Task: estimate the r2SCAN result for AgPdYLa (space group F-43m, #216).
Answer: reflectance (450 nm) 37 %, reflectance (550 nm) 45 %, reflectance (633 nm) 42 % and reflectance (650 nm) 40 %

Q: What does r2SCAN+rVV10 give for Bi4AuNi (space group C2/c, #15)?
A: The reflectance (450 nm) is 64 %, the reflectance (550 nm) is 62 %, the reflectance (633 nm) is 63 % and the reflectance (650 nm) is 64 %.

Task: estimate the r2SCAN result for Zn6Au6Y (space group Immm, #71).
Answer: reflectance (450 nm) 67 %, reflectance (550 nm) 71 %, reflectance (633 nm) 71 % and reflectance (650 nm) 71 %

Task: estimate the r2SCAN result for Ni11Sc3Si4 (space group P6_3/mmc, #194).
Answer: reflectance (450 nm) 57 %, reflectance (550 nm) 61 %, reflectance (633 nm) 61 % and reflectance (650 nm) 62 %

Task: estimate the r2SCAN result for AuSb2As (space group Pmm2, #25).
Answer: reflectance (450 nm) 79 %, reflectance (550 nm) 80 %, reflectance (633 nm) 75 % and reflectance (650 nm) 75 %

Task: estimate the r2SCAN result for Ga4Rh4Ba3 (space group I-43m, #217).
Answer: reflectance (450 nm) 48 %, reflectance (550 nm) 41 %, reflectance (633 nm) 55 % and reflectance (650 nm) 57 %

Task: estimate the r2SCAN result for Pt2ZrGa (space group Fm-3m).
Answer: reflectance (450 nm) 35 %, reflectance (550 nm) 39 %, reflectance (633 nm) 42 % and reflectance (650 nm) 44 %

Task: estimate the r2SCAN result for NiZr2P2 (space group P6_3/mmc, #194).
Answer: reflectance (450 nm) 43 %, reflectance (550 nm) 56 %, reflectance (633 nm) 52 % and reflectance (650 nm) 51 %

Task: estimate the r2SCAN result for SrPd2Zn4 (space group P42/mnm).
Answer: reflectance (450 nm) 50 %, reflectance (550 nm) 59 %, reflectance (633 nm) 61 % and reflectance (650 nm) 60 %

Q: What does r2SCAN give for CoFeVGe (space group F-43m, #216)?
A: The reflectance (450 nm) is 61 %, the reflectance (550 nm) is 64 %, the reflectance (633 nm) is 64 % and the reflectance (650 nm) is 63 %.

Task: estimate the r2SCAN result for CuS2 (space group Pa-3).
Answer: reflectance (450 nm) 26 %, reflectance (550 nm) 12 %, reflectance (633 nm) 8 % and reflectance (650 nm) 16 %

Q: What does r2SCAN give for Rb3Sr(BO3)2 (space group P-3m1)?
A: The reflectance (450 nm) is 5 %, the reflectance (550 nm) is 4 %, the reflectance (633 nm) is 3 % and the reflectance (650 nm) is 2 %.

Q: What does r2SCAN give for PtSc3N (space group Pm-3m, #221)?
A: The reflectance (450 nm) is 38 %, the reflectance (550 nm) is 39 %, the reflectance (633 nm) is 33 % and the reflectance (650 nm) is 30 %.

Q: What does r2SCAN give for AgTaS3 (space group Cmcm)?
A: The reflectance (450 nm) is 38 %, the reflectance (550 nm) is 36 %, the reflectance (633 nm) is 35 % and the reflectance (650 nm) is 35 %.

Task: estimate the r2SCAN result for Mg2Zn4Ga3 (space group P-1).
Answer: reflectance (450 nm) 80 %, reflectance (550 nm) 75 %, reflectance (633 nm) 74 % and reflectance (650 nm) 74 %

Q: What does r2SCAN give for Bi2AgZr6 (space group P-62m, #189)?
A: The reflectance (450 nm) is 46 %, the reflectance (550 nm) is 52 %, the reflectance (633 nm) is 54 % and the reflectance (650 nm) is 53 %.